First-principles data

1. Co2NiCu3Al6 (P1), Li replacing Cu (site 2 of 3), 1 in 9: r2SCAN meta-GGA density of electronic states g(E) within roughly 0.4 eV on either side of the Fermi level 0.295 states/eV per atom, spin polarization near the Fermi level -10.39 %, largest local magnetic moment (spin contribution) 0.869 Bohr magnetons
2. Mo3VS6Se2 (P3m1), neutral S antisite on the Se site (site 1 of 2), 36-atom cell: r2SCAN meta-GGA density of electronic states g(E) within roughly 0.4 eV on either side of the Fermi level 0.124 states/eV per atom, spin polarization near the Fermi level -40.72 %, net spin magnetisation per cell 2.832 Bohr magnetons, largest local magnetic moment (spin contribution) 0.947 Bohr magnetons
3. CaMgSc2Zn4 (R-3m), neutral vacancy on the Ca sublattice, 32-atom cell: DFT (PBEsol) density of electronic states g(E) within roughly 0.4 eV on either side of the Fermi level 0.587 states/eV per atom
4. Pd2In3 (P-3m1), Ta replacing Pd, 1 in 12: r2SCAN+SOC density of electronic states g(E) within roughly 0.4 eV on either side of the Fermi level 0.345 states/eV per atom
5. Fe2Co (I4/mmm), neutral vacancy on the Co sublattice, 27-atom cell: DFT-LDA density of electronic states g(E) within roughly 0.4 eV on either side of the Fermi level 0.888 states/eV per atom, spin polarization near the Fermi level -46.14 %, net spin magnetisation per cell 60.28 Bohr magnetons, largest local magnetic moment (spin contribution) 2.603 Bohr magnetons
6. Y5PdCu4 (P4/mmm), neutral Y vacancy (site 3 of 3), 40-atom cell: N12 density of electronic states g(E) within roughly 0.4 eV on either side of the Fermi level 0.744 states/eV per atom
7. YAg5Al7 (C2), neutral Ag vacancy (next to 4 Ag and 6 Al), 26-atom cell: OFR2 density of electronic states g(E) within roughly 0.4 eV on either side of the Fermi level 0.275 states/eV per atom
8. RuAgSn4 (Fmmm), neutral Ag antisite on the Ru site, 24-atom cell: DFT (PBEsol) density of electronic states g(E) within roughly 0.4 eV on either side of the Fermi level 0.352 states/eV per atom
9. ScCu2Si (Cmcm), neutral vacancy on the Cu sublattice, 32-atom cell: HSE06 hybrid DFT density of electronic states g(E) within roughly 0.4 eV on either side of the Fermi level 0.339 states/eV per atom
10. Ta4MoCr (P4/mmm), neutral Mo vacancy, 24-atom cell: HSE12s density of electronic states g(E) within roughly 0.4 eV on either side of the Fermi level 0.720 states/eV per atom
11. Sc3ZnGa2 (P-3m1), Sn replacing Ga (site 2 of 3), 1 in 12: vdW-DF3-opt1 density of electronic states g(E) within roughly 0.4 eV on either side of the Fermi level 0.602 states/eV per atom
12. BaSrLa2Ni2O8 (Amm2): r2SCAN-L density of electronic states g(E) within roughly 0.4 eV on either side of the Fermi level 0.171 states/eV per atom
13. Ti3S4Se2 (P3m1): vdW-DF-cx density of electronic states g(E) within roughly 0.4 eV on either side of the Fermi level 0.282 states/eV per atom
14. MnAl6 (Cmcm), Si substituting for Al (site 2 of 3), 4.17% Si: DFT-LDA density of electronic states g(E) within roughly 0.4 eV on either side of the Fermi level 0.329 states/eV per atom
15. La2Cu2O5 (Pbam), Fe replacing Cu, 1 in 8: DFT (PBEsol) density of electronic states g(E) within roughly 0.4 eV on either side of the Fermi level 0.298 states/eV per atom, spin polarization near the Fermi level -15.33 %, net spin magnetisation per cell 3.107 Bohr magnetons, largest local magnetic moment (spin contribution) 2.831 Bohr magnetons
16. SrRu2SiP (I4mm), Mn replacing Ru, 1 in 10: HSEsol density of electronic states g(E) within roughly 0.4 eV on either side of the Fermi level 0.281 states/eV per atom, spin polarization near the Fermi level -10.61 %, net spin magnetisation per cell 3.668 Bohr magnetons, largest local magnetic moment (spin contribution) 3.810 Bohr magnetons